## beta-Si₃N₄, Si-site Sb (SbSi), net spin 0 μB at charge -1 and 1 μB at charge -2
DD-r2SCAN results
remark: it has rearranged away from the named sites; such values missed their lab check
reorganisation energy λ for q = -1, starting at the q = -2 equilibrium geometry: 1.12 eV
Huang–Rhys factor S for relaxation in charge state -1 from the geometry of charge state -2: 25
effective vibrational quantum ħΩ at charge -1 along the generalized coordinate Q between charge states -1 and -2: 39 meV
reorganisation energy λ for q = -2, starting at the q = -1 equilibrium geometry: 1.05 eV
Huang–Rhys factor S for relaxation in charge state -2 from the geometry of charge state -1: 27
effective vibrational quantum ħΩ at charge -2 along the generalized coordinate Q between charge states -1 and -2: 33 meV

## monoclinic HfO2 (P21/c), interstitial Ta, net spin 1 μB at charge +4 and 0 μB at charge +3
hybrid DFT (HSE06) results
remark: the spin is unsure; an unsure charge correction; such values missed their lab check
reorganisation energy λ for q = +4, starting at the q = +3 equilibrium geometry: 0.79 eV
Huang–Rhys factor S for relaxation in charge state +4 from the geometry of charge state +3: 18
effective vibrational quantum ħΩ at charge +4 along the generalized coordinate Q between charge states +4 and +3: 36 meV
reorganisation energy λ for q = +3, starting at the q = +4 equilibrium geometry: 0.77 eV
Huang–Rhys factor S for relaxation in charge state +3 from the geometry of charge state +4: 18
effective vibrational quantum ħΩ at charge +3 along the generalized coordinate Q between charge states +4 and +3: 34 meV